Computed values

TiN(111) covered by 2/3 ML O + 1/3 ML OH, both on the N sites that continue the bulk lattice, N atom (bonded to 2 H and 2 C) of intact adsorbed HNMe2, coverage = 1.08/nm2 by r2SCAN ΔSCF on r2SCAN+rVV10 geometries (remark: its lab check passed, but had no case like this; an idealized termination; at best metastable, as a reacted form is lower) → initial-state part of the N 1s shift (relative to the substrate's own line) 2.08 eV